Calculated properties

[rev-vdW-DF2] Al(N(CH3)2)3 adsorbed on Al/Sc-terminated Al3Sc(111) precovered with 3.4 N(CH3)2 per nm², A = 2.03 nm²: Al-N bond length within the adsorbate = 1.79 Å, C-N bond length within the adsorbate = 1.45 Å
[RPBE] fcc Cu bicrystal with substitutional S at its Σ5 (210)[001] symmetric tilt boundary, 1 S atom per 0.14 nm² of GB, loaded normal to the GB at 0 K, lateral dimensions fixed, 30-site bicrystal, minimum width 3.6 Å, GB spacing 12 Å, strain relative to the clean bicrystal length, tension positive (remark: not fully relaxed): normal stress (at 12% strain) = 3.4 GPa, normal stress (at 22.5% strain) = 6.4 GPa, normal stress (at 24% strain) = 5.3 GPa